rev-vdW-DF2 gives the hcp Ru(0001) / one sheet of graphene / hcp Ru(0001) junction (listed from the bottom up, matched at 13:16:13 surface cells, strained by up to 0.5%, each crystal's close-packed rows turned from the last one's by 14° then 14°, taking the sheet's zigzag rows) (remark: the same calculation in r2SCAN missed its lab check; an idealized interface; a layer is distorted or partly rebuilt) a work of adhesion (between the graphene and the upper Ru) of 1.20 J/m².
PBEsol gives the N-terminated rock-salt TiN(111) / C11b MoSi2(110) junction (listed from the bottom up, matched at 7:3 surface cells, strained by up to 0.6%, each crystal's close-packed rows turned from the last one's by 19°) (remark: the same calculation in r2SCAN missed its lab check; an idealized interface) a work of adhesion between TiN (bottom) and MoSi$_{2}$ (top) of 3.15 J/m².
r²SCAN gives the coincidence interface of Rh(111) with O-terminated α-quartz SiO2(0001) (matched at 13:4 surface cells, rotated by 13.9°, SiO2 strained by -1.5% and -1.5%) (remark: this method missed its lab check; an idealized interface; the bare oxygen-rich face may have a lower form; the clean interface may be only metastable) a W$_{ad}$ of 3.69 J/m² and a W$_{sep}$ (each side retains its interfacial atoms) of 3.97 J/m².
RPBE gives the HCP Ru (0001)/rock-salt TaN (001) (4 atomic planes)/HCP Ru (0001) stack (listed from the bottom up, matched at 15:10:15 surface cells, strained by up to 1.8%, each crystal's close-packed rows turned from the last one's by 4° then 4°) (remark: the same calculation in r2SCAN missed its lab check; an idealized interface) an interface work of adhesion, TaN/top Ru of 2.96 J/m².
PBEsol gives the coincidence interface of Al3Sc(111) with N-terminated WC-type TaN(0001) (matched at 1:4 surface cells, rotated by 0°, TaN strained by -1.6% and -1.6%) (remark: the same calculation in r2SCAN missed its lab check; an idealized interface; the parted face is only metastable) a W$_{ad}$ of 5.60 J/m².
r2SCAN+rVV10 gives the coincidence interface of Mo(110) with Al-terminated α-Al2O3(0001) (matched at 11:4 surface cells, rotated by 7.1°, Al2O3 strained by 2.4% and -3.9%) (remark: the same calculation in r2SCAN missed its lab check; an idealized interface; the partner is strained, as a thick film wouldn't be) a W$_{ad}$ of 1.90 J/m² and a W$_{sep}$ (each side retains its interfacial atoms) of 2.59 J/m².
PBEsol gives the hcp Ru(0001) / Zr-terminated P6/mmm Zr4Al3(10-10) junction (listed from the bottom up, matched at 14:3 surface cells, strained by up to 2.3%, close-packed rows parallel) (remark: the same calculation in r2SCAN missed its lab check; an idealized interface; a lower structure may exist) a W$_{ad}$ (Zr$_{4}$Al$_{3}$ on Ru) of 4.72 J/m².
PBEsol gives the MnP-type NiSi(010) / C11b MoSi2(110) junction (listed from the bottom up, matched at 5:8 surface cells, strained by up to 2.4%, each crystal's close-packed rows turned from the last one's by 2°) (remark: the same calculation in r2SCAN missed its lab check; an idealized interface; a lower structure may exist) a work of adhesion between NiSi (bottom) and MoSi$_{2}$ (top) of 3.42 J/m².
PBEsol gives the hcp Ti(0001) / Al-terminated θ-CuAl2(110) junction (listed from the bottom up, matched at 3:1 surface cells, strained by up to 3%, close-packed rows parallel) (remark: the same calculation in r2SCAN missed its lab check; an idealized interface) a W$_{ad}$ (CuAl$_{2}$ on Ti) of 3.62 J/m².
PBEsol gives the Mo(110)/4 ML Ti(0001)/Mo(110) (bcc/hcp/bcc) stack (listed from the bottom up, matched at 15:14:15 surface cells, strained by up to 0.9%, close-packed rows parallel) (remark: the same calculation in r2SCAN missed its lab check; an idealized interface) a work of adhesion between the titanium and the upper molybdenum of 5.12 J/m².
PBEsol predicts that the bcc Mo(110) / D513 Cu2Al3(11-20) junction (listed from the bottom up, matched at 11:2 surface cells, strained by up to 2.3%, each crystal's close-packed rows turned from the last one's by 9°) (remark: the same calculation in r2SCAN missed its lab check; an idealized interface; a lower structure may exist) has a W$_{ad}$ (Cu$_{2}$Al$_{3}$ on Mo) of 3.53 J/m².
r²SCAN gives the C54 TiSi2(001) / 4 atomic planes of bcc Ta(110) / bcc Mo(110) junction (listed from the bottom up, matched at 6:15:16 surface cells, strained by up to 4%, each crystal's close-packed rows turned from the last one's by 1° then 0°, with a the shortest axis and c the longest) (remark: this method missed its lab check; an idealized interface; it has moments that may be an artifact) a work of adhesion (between the lower TiSi2 and the Ta) of 4.17 J/m² and a work of adhesion between the tantalum and the upper molybdenum of 5.19 J/m².
r²SCAN predicts that the junction of face-centered cubic rhodium (111) with Ru$_{2}$Al$_{3}$(110) in the Os$_{2}$Al$_{3}$ structure (listed from the bottom up, matched at 15:3 surface cells, strained by up to 1.5%, each crystal's close-packed rows turned from the last one's by 25°) (remark: this method missed its lab check; an idealized interface; it has moments that may be an artifact) has a W$_{ad}$ (Ru$_{2}$Al$_{3}$ on Rh) of 3.98 J/m².
r²SCAN predicts that the hcp Ru(0001) / 3 atomic planes of N-terminated rock-salt TiN(111) / CsCl-type RuAl(110) junction (listed from the bottom up, matched at 12:10:6 surface cells, strained by up to 3.8%, each crystal's close-packed rows turned from the last one's by 27° then 21°) (remark: this method missed its lab check; an idealized interface; it has moments that may be an artifact) has a work of adhesion W$_{ad}$ between the bottom Ru layer and the TiN of 3.77 J/m² and a W$_{ad}$ between TiN and the overlying RuAl of 3.43 J/m².
RPBE gives the C54 TiSi2(001) / 4 atomic planes of hcp Ru(0001) / C54 TiSi2(001) junction (listed from the bottom up, matched at 1:3:1 surface cells, strained by up to 1.4%, close-packed rows parallel, with a the shortest axis and c the longest) (remark: the same calculation in r2SCAN missed its lab check; an idealized interface) an interfacial work of adhesion between Ru and the overlying TiSi$_{2}$ of 4.21 J/m².
RPBE predicts that the hcp Ru(0001) / 12 atomic planes of O-terminated rutile RuO2(100) / hcp Ru(0001) junction (listed from the bottom up, matched at 12:5:12 surface cells, strained by up to 3%, close-packed rows parallel) (remark: the same calculation in r2SCAN missed its lab check; an idealized interface; a layer is distorted or partly rebuilt; a lower structure may exist) has an interface work of adhesion, RuO$_{2}$/top Ru of 1.53 J/m².
r²SCAN gives the bcc V(110)/fcc Rh(111) interface (listed from the bottom up, strained by up to 2.5%, close-packed rows parallel) (remark: this method missed its lab check; an idealized interface) a W$_{a}$ for Rh over V of 5.70 J/m².
r2SCAN+rVV10 gives the coincidence interface of Mo(110) with O-terminated α-quartz SiO2(0001) (matched at 17:6 surface cells, rotated by 4.7°, SiO2 strained by -0.9% and -4.3%) (remark: the same calculation in r2SCAN missed its lab check; an idealized interface; the partner is strained, as a thick film wouldn't be; the partner has distorted; the bare oxygen-rich face may have a lower form) a W$_{ad}$ of 6.42 J/m² and a W$_{sep}$ (each side retains its interfacial atoms) of 6.46 J/m².
r²SCAN predicts that the coincidence interface of Si-terminated CoSi2(111) with bcc Ta(110) (matched at 5:8 surface cells, rotated by 24.7°, Ta strained by 0.5% and -1.5%) (remark: this method missed its lab check; an idealized interface) has a W$_{ad}$ of 3.91 J/m².
PBEsol gives the bcc Mo(110)/TiN(111)/bcc Mo(110) junction with 15 atomic layers of N-terminated rock-salt TiN (listed from the bottom up, matched at 10:9:10 surface cells, strained by up to 0.9%, close-packed rows parallel) (remark: the same calculation in r2SCAN missed its lab check; an idealized interface) an interface work of adhesion, TiN/top Mo of 5.56 J/m².
PBEsol predicts that the interphase boundary between the (110) faces of bcc molybdenum and Os$_{2}$Al$_{3}$-structure Ru$_{2}$Al$_{3}$ (listed from the bottom up, matched at 13:3 surface cells, strained by up to 2.3%, each crystal's close-packed rows turned from the last one's by 1°) (remark: the same calculation in r2SCAN missed its lab check; an idealized interface) has a W$_{ad}$ (Ru$_{2}$Al$_{3}$ on Mo) of 4.35 J/m².
r2SCAN+rVV10 gives the coincidence interface of Al-terminated θ-CuAl2(001) with TiN(001) (matched at 1:4 surface cells, rotated by 0°, TiN strained by 0.3% and 0.3%) (remark: the same calculation in r2SCAN missed its lab check; an idealized interface) a W$_{ad}$ of 2.11 J/m² and a W$_{sep}$ (each side retains its interfacial atoms) of 2.11 J/m².
RPBE predicts that the bcc W(110) / C11b WSi2(110) junction (listed from the bottom up, matched at 10:4 surface cells, strained by up to 0.5%, each crystal's close-packed rows turned from the last one's by 5°) (remark: the same calculation in r2SCAN missed its lab check; an idealized interface) has a W$_{ad}$ (WSi$_{2}$ on W) of 4.14 J/m².
r²SCAN predicts that the coincidence interface of Mo(110) with Si-terminated 3C-SiC(111) (matched at 6:5 surface cells, rotated by 19.5°, SiC strained by 2.3% and 0.2%) (remark: this method missed its lab check; an idealized interface; its electronic or magnetic state is unsure) has a W$_{ad}$ of 3.71 J/m² and a W$_{sep}$ (each side retains its interfacial atoms) of 4.15 J/m².